r2SCAN+rVV10 gives the etch step (*Si)Si(OH)3 + HF(g) → *SiH + SiF(OH)3(g) (HF breaking the last Si-Si back bond) on H-terminated Si(111) (one H per surface Si atom) (computational cell spanning 1.15 nm² in the surface plane) a r(Si–H) (newly formed bond, product) of 1.50 Å.
r2SCAN+rVV10 gives the etch step H(g) → H (on its neighbour Si), with the surface's Ge-Si parted (the first reaction of H• near the Ge-Si back bond of (*Si)2(*SiF)GeF) on Si₀.₅Ge₀.₅(100)-2×1 capped with one F per dimer atom (at a site where one Si atom starts bonded to Si at 2.35, Ge at 2.39, Ge at 2.40, Ge at 2.40 Å, 1.22 nm² cell) (remark: one random arrangement of the alloy) a length of the Si–H bond formed in the reaction, in the product geometry of 1.51 Å.